Task: estimate the transition-state theory on optB88-vdW//r2SCAN+rVV10 result for RuO4 adsorbed on a full inhibitor layer of pivalic acid (bound by tBuCOOH → C5H9O2* + ½ H2; 3.8 per nm²) on clean (0001) surface of ruthenium (10 Pa gas pressure, 1.57 nm² cell) (remark: not checked against measurements; its electronic state is in doubt; the inhibitors move aside, over an unknown barrier; with estimated vibrations).
Answer: log10 θeq of the intact molecule at 250 °C, neglecting reactions 0.0